Simulation summary

Compound & Symmetry & System & Method & Remark & Result \\
\hline
Mn3Pd7 & C2/m & (100) surface, thickness t = 13.6 Å & PBEsol & not the ground state & average distance from each atom to its closest neighbor 2.633 Å; film thickness t from the outermost nuclear positions 12.04 Å; minimum atomic pair distance r_min 2.580 Å \\
Ti4InSnC2 & P-6m2 & (11-20) surface, thickness t = 4.7 Å & r2SCAN & - & average distance from each atom to its closest neighbor 2.248 Å; film thickness t from the outermost nuclear positions 3.204 Å; minimum atomic pair distance r_min 2.002 Å \\
Pd4Ag & R-3m & (10-11) surface, thickness t = 4.8 Å & r2SCAN & - & average distance from each atom to its closest neighbor 2.640 Å; film thickness t from the outermost nuclear positions 4.344 Å; minimum atomic pair distance r_min 2.599 Å \\
orthorhombic BeSiN2 & - & (100) surface, thickness t = 7.5 Å & HSE06 & - & average distance from each atom to its closest neighbor 1.652 Å; film thickness t from the outermost nuclear positions 5.711 Å; minimum atomic pair distance r_min 1.560 Å \\
La3Cu2Sn2 & Immm & (100) surface, thickness t = 8.8 Å & r2SCAN & - & average distance from each atom to its closest neighbor 2.783 Å; film thickness t from the outermost nuclear positions 7.161 Å; minimum atomic pair distance r_min 2.447 Å \\
Mg2V3O8 & C2/m & (100) surface, thickness t = 4.9 Å & r2SCAN & - & average distance from each atom to its closest neighbor 1.875 Å; film thickness t from the outermost nuclear positions 3.400 Å; minimum atomic pair distance r_min 1.866 Å \\
MnAl5 & P-62m & (10-10) surface, thickness t = 8.1 Å & r2SCAN & - & average distance from each atom to its closest neighbor 2.542 Å; film thickness t from the outermost nuclear positions 6.607 Å; minimum atomic pair distance r_min 2.524 Å \\
ScRhCuSi2 & I-4m2 & (100) surface, thickness t = 5.7 Å & r2SCAN & - & average distance from each atom to its closest neighbor 2.411 Å; film thickness t from the outermost nuclear positions 4.351 Å; minimum atomic pair distance r_min 2.274 Å \\
α-Na2UO4 & - & (100) surface, thickness t = 14.2 Å & HSE06 & - & average distance from each atom to its closest neighbor 2.099 Å; film thickness t from the outermost nuclear positions 13.57 Å; minimum atomic pair distance r_min 1.865 Å \\
RbAgHgTe2 & C2/m & (100) surface, thickness t = 20.6 Å & r2SCAN & - & average distance from each atom to its closest neighbor 2.953 Å; film thickness t from the outermost nuclear positions 18.31 Å; minimum atomic pair distance r_min 2.751 Å \\
TaV2N & C2/m & (010) surface, thickness t = 8.7 Å & r2SCAN & - & average distance from each atom to its closest neighbor 2.009 Å; film thickness t from the outermost nuclear positions 6.751 Å; minimum atomic pair distance r_min 1.944 Å \\
Fe5Pt & R-3m & (11-20) surface, thickness t = 7.7 Å & r2SCAN & not the ground state & average distance from each atom to its closest neighbor 2.395 Å; film thickness t from the outermost nuclear positions 6.034 Å; minimum atomic pair distance r_min 2.383 Å \\
RuIr4 & I4/m & (110) surface, thickness t = 17.1 Å & r2SCAN & - & average distance from each atom to its closest neighbor 2.643 Å; film thickness t from the outermost nuclear positions 15.93 Å; minimum atomic pair distance r_min 2.564 Å \\
ScMnSi & P4/nmm & (100) surface, 9.4 Å film & PBEsol & - & average distance from each atom to its closest neighbor 2.485 Å; film thickness t from the outermost nuclear positions 7.373 Å; minimum atomic pair distance r_min 2.362 Å \\
TlNi3O6 & C2/m & (010) surface, 12.7 Å film & r2SCAN & - & average distance from each atom to its closest neighbor 1.933 Å; film thickness t from the outermost nuclear positions 11.12 Å; minimum atomic pair distance r_min 1.775 Å \\
Ti4AlSb & - & (110) film, roughly 10 angstroms thick, using the ordered phase's crystallographic axes, outermost titanium atoms replaced by tantalum & PBEsol & - & average distance from each atom to its closest neighbor 2.710 Å; distance between the outermost atomic planes 8.697 Å; nearest-neighbor distance between a substituted site and the rest of the film 2.615 Å \\
γ-FeSi2 & - & (110) surface, thickness t = 9.4 Å & r2SCAN & - & average distance from each atom to its closest neighbor 2.289 Å; film thickness t from the outermost nuclear positions 7.711 Å; minimum atomic pair distance r_min 2.246 Å \\
CrIr3 & Pm-3m & (311) surface, thickness t = 6.8 Å & r2SCAN & - & average distance from each atom to its closest neighbor 2.586 Å; film thickness t from the outermost nuclear positions 5.505 Å; minimum atomic pair distance r_min 2.555 Å \\
SrZnOTe & P63mc & (11-20) surface, 4.2 Å film & HSE06 & - & average distance from each atom to its closest neighbor 2.127 Å; film thickness t from the outermost nuclear positions 2.898 Å; minimum atomic pair distance r_min 1.829 Å \\
Ta2NbO6 & P42/mnm & (100) surface, thickness t = 9.9 Å & r2SCAN & - & average distance from each atom to its closest neighbor 1.955 Å; film thickness t from the outermost nuclear positions 9.783 Å; minimum atomic pair distance r_min 1.876 Å \\
TiNb2Mo3 & P4/mmm & (110) surface, thickness t = 4.5 Å & r2SCAN & - & average distance from each atom to its closest neighbor 2.604 Å; film thickness t from the outermost nuclear positions 2.138 Å; minimum atomic pair distance r_min 2.585 Å \\
zircon-type PrCrO4 & - & (100) surface, thickness t = 7.2 Å & PBEsol & - & average distance from each atom to its closest neighbor 1.794 Å; film thickness t from the outermost nuclear positions 6.103 Å; minimum atomic pair distance r_min 1.652 Å \\
Sc2Ti2CBi2 & - & (001) film, roughly 15 angstroms thick, using the ordered phase's crystallographic axes, outermost scandium atoms replaced by lutetium & PBEsol & - & average distance from each atom to its closest neighbor 2.411 Å; distance between the outermost atomic planes 12.01 Å; nearest-neighbor distance between a substituted site and the rest of the film 2.248 Å \\
CaMg3Cu3 & P63/m & (0001) surface, thickness t = 10.6 Å & r2SCAN & - & average distance from each atom to its closest neighbor 2.644 Å; film thickness t from the outermost nuclear positions 8.648 Å; minimum atomic pair distance r_min 2.493 Å \\
Ta5Mo & Cmmm & (010) surface, thickness t = 20.8 Å & r2SCAN & - & average distance from each atom to its closest neighbor 2.782 Å; film thickness t from the outermost nuclear positions 18.50 Å; minimum atomic pair distance r_min 2.717 Å \\
NiSe2 & I41/amd & (001) surface, thickness t = 9.7 Å & r2SCAN & - & average distance from each atom to its closest neighbor 2.345 Å; film thickness t from the outermost nuclear positions 8.800 Å; minimum atomic pair distance r_min 2.318 Å \\
VAgAl2 & P4/mmm & (110) surface, thickness t = 5.8 Å & r2SCAN & doubtful & average distance from each atom to its closest neighbor 2.711 Å; film thickness t from the outermost nuclear positions 4.224 Å; minimum atomic pair distance r_min 2.600 Å \\
La2RuZn4 & P4/nmm & (100) surface, thickness t = 10.6 Å & r2SCAN & - & average distance from each atom to its closest neighbor 2.640 Å; film thickness t from the outermost nuclear positions 9.669 Å; minimum atomic pair distance r_min 2.486 Å \\
Au6Cu3Ga2 & P-1 & (100) surface, thickness t = 9.1 Å & PBEsol & - & average distance from each atom to its closest neighbor 2.556 Å; film thickness t from the outermost nuclear positions 7.432 Å; minimum atomic pair distance r_min 2.465 Å \\
CoTeS & P3m1 & sheet, 1-layer & r2SCAN+rVV10 & - & average distance from each atom to its closest neighbor 2.342 Å; distance between the outermost atomic planes 2.831 Å; lattice parameter along the a axis 3.338 Å \\
AuCuZn2 & Pmmn & (100) surface, thickness t = 4.4 Å & r2SCAN & - & average distance from each atom to its closest neighbor 2.659 Å; film thickness t from the outermost nuclear positions 2.437 Å; minimum atomic pair distance r_min 2.647 Å \\
Pd2Se3 & Cmcm & sheet, 1-layer & HSE06+D3 & - & average distance from each atom to its closest neighbor 2.413 Å; distance between the outermost atomic planes 3.800 Å; lattice parameter along the a axis 5.895 Å; lattice constant b 6.023 Å \\